First-principles data

compound & system & method & remark & result \\
\hline
reaction Ta(NH2)* → Ta* + NH2* on N-terminated ε-TaN(10-11) & - & RPBE//rev-vdW-DF2 & - & activation barrier relative to the adsorbed reactant 1.01 eV \\
the reaction SiCl2N(C(CH3)(NCH3))(CH3)* → SiClN(C(CH3)(NCH3))(CH3)* + Cl* on Si-terminated MnP-type RhSi(011) (axes b < a < c) & - & optB88-vdW//rev-vdW-DF2 & the same calculation in rev-vdW-DF2 missed its lab check & activation barrier relative to the adsorbed reactant 0.07 eV \\
surface reaction Ru(CH3C(CH2)CH3)Cl3(ads) → RuCl3(ads) + CH3C(CH2)CH3(ads) on Al-terminated RuAl(100) & - & optB88-vdW//rev-vdW-DF2 & the same calculation in rev-vdW-DF2 missed its lab check; only an estimate, as no saddle converged & activation barrier relative to the adsorbed reactant 1.12 eV \\
reaction Ni(acac)2* → Ni(acac)* + acac* on Ni/Si-terminated NiSi(111) & acac: acetylacetonate & optB88-vdW//rev-vdW-DF2 & the same calculation in rev-vdW-DF2 missed its lab check; an adsorbed state has a lower form, perhaps behind a barrier; DFT didn't follow the whole path & activation barrier relative to the adsorbed reactant 0.07 eV \\
NH$_3$* → NH$_2$* + H* on Mo(110) precovered with 12.5 CO/nm² & 1.12 nm² cell & rev-vdW-DF2 & this method missed its lab check on clean surfaces' barriers & activation barrier relative to the adsorbed reactant 1.12 eV; TS energy shift, covered minus clean surface, gas-referenced 0.47 eV \\
reaction cyclo[CH(SiI3)CHCHCHCH]* → cyclo[CH(SiI2)CHCHCHCH]* + I* on Si-terminated hexagonal MoSi2(10-11) & - & r2SCAN+rVV10//rev-vdW-DF2 & the same calculation in rev-vdW-DF2 missed its lab check & activation barrier relative to the adsorbed reactant 0.63 eV; E$_{TS}$ − E(gas-phase reactant) -1.15 eV \\
transformation of surface-bound Mo(NH$_2$)F$_5$ into surface-bound Mo(HF)(NH)F$_4$ on the Mo/N-terminated (001) facet of β-phase Mo$_2$N & - & rev-vdW-DF2 & this method missed its lab check; only an estimate, as no saddle converged; further bonds break past the saddle; the top lies below the separated reactants or products & activation barrier relative to the adsorbed reactant 0.60 eV \\
SiBr$_3$CH$_3$(ads) → SiBr$_2$CH$_3$(ads) + Br(ads) on TiSi(210) (Si termination, b < c < a setting) & - & optB88-vdW//rev-vdW-DF2 & the same calculation in rev-vdW-DF2 missed its lab check & activation barrier relative to the adsorbed reactant 0.19 eV; E$_{TS}$ − E(gas-phase reactant) -0.68 eV \\
reaction Ru(acac)(CO)2* → Ru(acac)(CO)* + CO* on Ru/Si-terminated CsCl-type RuSi(110) & acac: acetylacetonate & optB88-vdW//rev-vdW-DF2 & the same calculation in rev-vdW-DF2 missed its lab check & activation barrier relative to the adsorbed reactant 0.47 eV \\
PO* + * → O* + P* on Si-terminated NbSi$_2$(10$\bar{1}$2), with * a surface site & - & rev-vdW-DF2 & this method missed its lab check & activation barrier relative to the adsorbed reactant 0.15 eV \\
NiO(CH$_2$CHCH$_2$)* → Ni(CH$_2$CHCH$_2$)* + O* on Ni(111) & - & rev-vdW-DF2 & this method missed its lab check; the saddle has no imaginary mode on a rigid slab & activation barrier relative to the adsorbed reactant 0.40 eV \\
Ru(CH$_2$CHCH$_2$)$_2$* → Ru(CH$_2$CHCH$_2$)(CH$_2$CHCH)* + H* on Ru(0001) & - & optB88-vdW//rev-vdW-DF2 & the same calculation in rev-vdW-DF2 missed its lab check; the barrier may be far too high, as the path may not begin at the reactant's lowest pose & activation barrier relative to the adsorbed reactant 0.38 eV \\
reaction CH2CH* → CH2* + CH* on Si/Ti-terminated C54-TiSi2(131) (axes a < b < c) & - & r2SCAN+rVV10//rev-vdW-DF2 & the same calculation in rev-vdW-DF2 missed its lab check & activation barrier relative to the adsorbed reactant 1.32 eV \\
the reaction CH3N(CH3)CHC* → N(CH3)2* + CHC* on Al/Ni-terminated NiAl(110) & - & optB88-vdW//rev-vdW-DF2 & the same calculation in rev-vdW-DF2 missed its lab check & activation barrier relative to the adsorbed reactant 1.12 eV \\
SiH* dissociation to H* and Si* on the Ir(211) surface & - & optB88-vdW//rev-vdW-DF2 & the same calculation in rev-vdW-DF2 missed its lab check & activation barrier relative to the adsorbed reactant 0.29 eV \\
reaction SiBr3I* → SiBr3* + I* on Si-terminated ZrSi2(021) (axes c < a < b) & - & r2SCAN+rVV10//rev-vdW-DF2 & the same calculation in rev-vdW-DF2 missed its lab check; the saddle is mainly another motion than the bond's breaking & activation barrier relative to the adsorbed reactant 0.08 eV; E$_{TS}$ − E(gas-phase reactant) -0.59 eV \\